We ran HSE06 on low-temperature Li3AsO4 and found that its average volume per atom is 10 A^3/atom. We ran r²SCAN on Sr2RhTaO6 [I4/m] and found that its average volume per atom is 13 A^3/atom.